Computed values

DFT (PBEsol) run on rhombohedral Ca4RuO6 (space group R-3c), uniaxial ε_[0001] = -2.4%, ε_⊥ = 0 finished: computed band gap = 0.00 eV
vdW-DF-cx run on monoclinic VTiNbS6 (space group Cm), under uniaxial strain of -2.25% in the [010] direction finished: electronic density of states near the Fermi level (within about 0.2 eV) = 0.577 states/eV per atom, spin polarization P close to the Fermi level = 8.13 %, largest atomic spin magnetic moment = 0.904 μ_B
DFT (r2SCAN) run on VNi4S4 (space group I-42m) finished: formation enthalpy = -0.59 eV/atom
DFT (PBEsol) run on trigonal Fr3HF2 (space group P-3m1) finished: static dielectric constant κ = 11.3
DFT (PBEsol) run on monoclinic Na2AuCoO4 (space group Pm) finished: formation enthalpy = -1.03 eV/atom
DFT (r2SCAN) run on TiTa2Ge2 (space group P4/mbm) finished: V/N = 16.3 Å³ per atom
DFT (PBEsol) run on hexagonal SiGe (space group P-6m2), ε_biax = -1.5% in the (10-10) plane finished: computed band gap = 0.15 eV [experimental value: Si0.5Ge0.5 (alloy, amorphous): optical gap = 1.45 eV (film, hydrogenated a-Si,Ge:H, about 50 at.% Ge, glow discharge, Tauc plot)]
hybrid DFT (HSE06) run on orthorhombic SnGe5C2 (space group Pmm2) finished: electronic density of states near the Fermi level (within about 0.2 eV) = 0.019 states/eV per atom
SG4 run on tetragonal LiHg2TlTe4 (space group I-42m) finished: lowest optical-branch frequency at the BZ center (negative for an imaginary mode) = 22.44 cm^-1
SevenNet-l3i5+D3(BJ) (machine-learned potential) run on trigonal Ga3AlSe2S2 (space group P3m1) (remark: without LO-TO splitting) finished: highest optical phonon frequency at Γ = 403 cm^-1
PET-MAD-S 1.6 (machine-learned potential) run on spinel NiCo2S4, ε_biax = -3% in the (001) plane finished: energy difference ΔE with respect to the unstrained lattice = 19.58 meV atom⁻¹, avg. in-plane stress (+ = tension) = -7.623 GPa
DFT (PBEsol) run on trigonal MgPb2Zn3Te6 (space group P3m1) finished: formation enthalpy = -0.33 eV/atom
DFT (PBEsol) run on A-type Y2O3 (space group P-3m1), under uniaxial strain of -1% in the [11-20] direction finished: computed minimum vertical band gap = 4.595 eV [experimental value: unstrained Y2O3 (Ia-3): band gap = 5.6 eV (approximate value)]
PET-OMat-S (machine-learned potential) run on CsPbBr3 (space group Cmcm), +1% uniaxial strain along [100] finished: energy difference ΔE with respect to the unstrained lattice = 0.273 meV atom⁻¹, axial stress under uniaxial loading (tensile positive) = 0.215 GPa
PET-OMAD-S+D3(BJ) (machine-learned potential) run on monoclinic W4Se5S3 (space group Cm), under uniaxial strain of +1.5% in the [010] direction finished: V/N = 18.2 Å³ per atom
DFT (PBEsol) run on orthorhombic Co2PtTiGe (space group Amm2), under 6 GPa finished: electronic density of states near the Fermi level (within about 0.4 eV) = 0.847 states/eV per atom, largest atomic spin magnetic moment = 1.037 μ_B
DFT (PBEsol) run on rhombohedral Sc3Ag3MnSe8 (space group R-3m) finished: net magnetic moment μ = 0.20 μ_B/atom
r²SCAN+rVV10 run on monoclinic Ti2V6C4AsP3 (space group Cm) (remark: doubtful: it includes the strain energy of another functional's geometry) finished: formation enthalpy = -0.89 eV/atom
hybrid DFT (HSE06) run on orthorhombic Lu2Co3NiSi4 (space group Ibam), ordered, space group Ibam, 50% unlike pairs finished: electronic density of states near the Fermi level (within about 0.4 eV) = 0.357 states/eV per atom
GFN1-xTB (tight binding) run on Pt7Pb (space group Fm-3m) finished: lowest optical-branch frequency at the BZ center (negative for an imaginary mode) = 59.97 cm^-1
TASK run on monoclinic C7H3F2As (space group P21/m) (remark: doubtful) finished: directionally averaged hole effective mass (harmonic mean) = 3.297 m_e
EAM (force field) run on orthorhombic Ta4CoNi (space group Cccm) finished: K_0 = 163 GPa
r²SCAN+D3(BJ) run on tetragonal CS2 (space group P42/mnm) finished: density = 1.562 g cm⁻³, mean distance to the closest neighbouring atom = 1.551 angstrom, lattice parameter a = 5.284 angstrom, cell length c = 5.796 angstrom, average distance from the S site to its first coordination shell = 1.551 angstrom [experimental value: CS2 (Cmce): density = 1.554 g/cm³]
r²SCAN+rVV10 run on trigonal Ge2Te3 (space group P-31m), uniaxial ε_[0001] = +1.5%, ε_⊥ = 0 finished: electronic density of states near the Fermi level (within about 0.2 eV) = 0.368 states/eV per atom, energy difference ΔE with respect to the unstrained lattice = 0.552 meV atom⁻¹, axial stress under uniaxial loading (tensile positive) = 0.454 GPa
GLLB-SC run on orthorhombic In2Al2PAs3 (space group Cmm2) finished: computed band gap = 1.78 eV
HISS run on monoclinic Ru2MoAl7Co (space group Cm) finished: net magnetic moment μ = 0.16 μ_B/atom
vdW-DF3-opt1 run on monoclinic Sc6As4SeS (space group C2) finished: electronic density of states near the Fermi level (within about 0.4 eV) = 0.347 states/eV per atom
DFT (PBEsol) run on L12 Fe3Ge, under uniaxial strain of +2% in the [001] direction finished: μ_orb of the most magnetic element = 0.057 μ_B, energy difference ΔE with respect to the unstrained lattice = 1.411 meV atom⁻¹, axial stress under uniaxial loading (tensile positive) = 2.240 GPa
DFT (r2SCAN) run on monoclinic Ba3Sr2CaPd3Ag3 (space group C2), ε_biax = -2% in the (100) plane finished: electronic density of states near the Fermi level (within about 0.4 eV) = 0.487 states/eV per atom, energy difference ΔE with respect to the unstrained lattice = 5.016 meV atom⁻¹, avg. in-plane stress (+ = tension) = -1.352 GPa
MS0 run on NiAs-type ScTe, shear strain of +1.5% between the [1-100] and [11-20] directions (remark: doubtful) finished: mean carrier speed at the Fermi energy = 3.260 10⁵ m/s
DFT-LDA run on tetragonal FeCo2Ga3 (space group P4/mmm), ε_biax = +3% in the (001) plane finished: net magnetic moment μ = 0.00 μ_B/atom
PET-OMAD-S (machine-learned potential) run on orthorhombic Nb3Mo2Ru (space group Cmmm), ε_biax = -0.75% in the (001) plane finished: energy difference ΔE with respect to the unstrained lattice = 2.332 meV atom⁻¹, avg. in-plane stress (+ = tension) = -3.145 GPa